Simulation summary

* cubic sodium bismuthide, (110) surface, 13.4 Å thick film: DFT-PBEsol surface energy 0.39 J/m²